Simulation summary

Q: What does PBEsol+DMFT give for a neutral Se vacancy (Vac_Se) (site 1 of 3) in V₂Se₃ (space group C2/m, monoclinic) (30-atom simulation cell)?
A: The max. long-lived d moment (PM state) is 0.698 μB and the largest instantaneous d-shell magnetic moment is 2.082 μB.

Task: estimate the MACE-MPA-0 (machine-learned potential) result for H substituting for O (HO) in cubic rhenium(VI) oxide (site fraction 1/24).
Answer: ΔE_sub 2.99 eV

Q: What does hybrid DFT (HSE06) give for Rb₂OsCl₄Br₂ (space group I4/mmm, tetragonal)?
A: The calculated energy gap is 0.00 eV.

Q: What does DFT (PBEsol) give for normal spinel magnesium orthostannate (space group Fd3̄m, cubic)?
A: The formation energy per atom is -2.35 eV per atom.